Q: What does RPBE give for PtCu₂Al in P3̄m1?
A: The E_f is -0.16 eV/atom.

Q: What does DFT-PBEsol give for BeAl₂C₂ in P3̄m1?
A: The E_f is 0.22 eV/atom.